First-principles data

crystal  symmetry  system  theory  remark  result
Ti2Mn2GaC3  P63/mmc  double counting: fixed, bands: r2scan, kelvin: 600  r2SCAN+DMFT at 600 K with a fixed double counting, paramagnetic  -  DMFT-calculated electronic gap of the paramagnet 0.0 eV; long-time local moment from DMFT 1.25 Bohr magnetons; instantaneous local moment (DFT+DMFT) 2.24 Bohr magnetons
Al2Sn2O5  I4/mmm  -  r2SCAN+rVV10  -  magnetic moment 0.00 μ_B/atom
Si3B22C4  P1  -  r2SCAN  -  bulk modulus K 216 GPa
FeGa3  P2/c  -  r2SCAN  -  mass per unit volume 6.55 g/cm³; signed distance to the hull of all other phases (positive above) 148 meV/atom; cohesive energy per atom 3.25 eV per atom; density of states at the Fermi level 0.44 per eV per atom
ordered CrSeI0.5Br0.5  P3m1  -  r2SCAN+rVV10  the magnetic order is undecided  largest site-resolved magnetic moment 3.01 Bohr magnetons; μ_0M 0.48 T; E(lowest non-FM order) − E(FM) 0.0 meV per magnetic atom
HfNi4As4  Pm  -  r2SCAN+rVV10  -  mass per unit volume 9.16 g/cm³; signed distance to the hull of all other phases (positive above) 58 meV/atom; cohesive energy per atom 4.75 eV per atom; density of states at the Fermi level 0.53 per eV per atom
Fe4C  P6122  -  r2SCAN  -  largest site-resolved magnetic moment 2.68 Bohr magnetons; μ_0M 2.15 T; magnitude of the spin polarisation of the Fermi-level density of states 55 %; E(lowest non-FM order) − E(FM) 97 meV per magnetic atom
Cr5Al2Si  I4/mcm  -  r2SCAN  -  mean atomic volume 14.0 Å^3/atom
La2Pt5Bi  P-3m1  -  r2SCAN  -  bulk modulus K 73 GPa
In3AsS6  P21/m  -  r2SCAN+rVV10  -  mass per unit volume 4.59 g/cm³; cohesive energy per atom 3.55 eV per atom
Co2GeO5  P21/c  -  r2SCAN+U  -  calculated minimum direct band gap 1.89 eV
PbAlF7  P21  -  r2SCAN  -  mean atomic volume 12.0 Å^3/atom
Mn3PtAs2  I-42d  -  r2SCAN  -  formation enthalpy -0.40 eV per atom
BaInBi  P3m1  -  r2SCAN+rVV10  -  magnetic moment 0.00 μ_B/atom
Ba2WS5  P212121  -  r2SCAN  -  mass per unit volume 4.88 g/cm³; signed distance to the hull of all other phases (positive above) 65 meV/atom; cohesive energy per atom 4.86 eV per atom
Y3MgSn2  P42/mmc  -  r2SCAN  -  mean atomic volume 27.7 Å^3/atom